Calculated properties

With HSE06 ΔSCF on r²SCAN+rVV10 geometries, we obtain for a surface Hf atom (bonded to 6 O, and to Cl of the adsorbate; 1.3 Å below the adsorbate-free surface's top heavy atom; one of 4 alike) beside the adsorbed product of the step ZrCl4 → ZrCl3* + Cl* on bare monoclinic HfO2(-111) (coverage 0.76 per nm²) (remark: its lab check passed, but had no case like this; the product may have lower forms; less sure for a transition metal in a compound) a ΔBE(Hf 4f7/2) vs. the substrate peak of 0.19 eV.
With r²SCAN ΔSCF on r²SCAN+rVV10 geometries, we obtain for a Hf atom (bonded to 3 N and 5 C) of intact adsorbed HfCp(NMe2)3 on clean Pd(111) (coverage 0.95 per nm²) (remark: not checked against measurements; less sure for a transition metal in a compound) a core-level Hf 4f7/2 binding-energy shift (relative to Hf bonded to 3 N and 5 C in gaseous HfCp(NMe2)3, after adding the adsorbate-free surface's work function) of 0.88 eV, an initial-state part of the Hf 4f7/2 shift (relative to Hf bonded to 3 N and 5 C in gaseous HfCp(NMe2)3, after adding the adsorbate-free surface's work function) of 3.13 eV and a final-state (screening) part of the Hf 4f7/2 shift (relative to Hf bonded to 3 N and 5 C in gaseous HfCp(NMe2)3, after adding the adsorbate-free surface's work function) of -2.25 eV.
With PBEsol ΔSCF on r²SCAN+rVV10 geometries, we obtain for a Hf atom (bonded to 4 O, and to Mo of the surface) of intact adsorbed Hf(OtBu)4 on bare Mo(110) (coverage 0.65 per nm²) (remark: not checked against measurements; less sure for a transition metal in a compound) a core-level Hf 4f7/2 binding-energy shift (relative to Hf bonded to 4 O in gaseous Hf(OtBu)4, after adding the adsorbate-free surface's work function) of -1.06 eV.
Calculations on a Hf atom (bonded to 4 Cl, and to O of the surface) of intact adsorbed HfCl4 on hydroxylated (0001) surface of wurtzite ZnO with 5.6 bridging OH groups per nm² (coverage 0.92 per nm²) with HSE06 ΔSCF on r²SCAN+rVV10 geometries (remark: not checked against measurements; the slab has an unscreened polarization field; a bond of the surface opens; less sure, as electrons probably drifted into a level that the hole pulls down; less sure for a transition metal in a compound) yield a ΔBE(Hf 4f7/2) vs. gas-phase HfCl4 (reference Hf bonded to 4 Cl) of -4.09 eV.
With r²SCAN ΔSCF on r²SCAN+rVV10 geometries, we obtain for a Hf atom (in Cl3Hf; bonded to 3 Cl, and to 2 O of the surface) of reacted HfCl4 (split into Cl3Hf (on O and W) and Cl (on W)) on p(2×1)-O/W(110) (0.5 ML, threefold hollow) (coverage 0.88 per nm²) (remark: not checked against measurements; other products may be lower; less sure for a transition metal in a compound) a XPS chemical shift of Hf 4f7/2 vs. Hf bonded to 4 Cl in HfCl4(g) (adsorbate-free surface work function added) of -2.62 eV, an initial-state Hf 4f7/2 binding energy shift (vs. Hf bound to 4 Cl in gaseous HfCl4, work function of the adsorbate-free surface added) of -0.11 eV and a final-state (FS) term of the Hf 4f7/2 CLS (ref. Hf bound to 4 Cl in HfCl4 gas, adsorbate-free surface WF added) of -2.51 eV.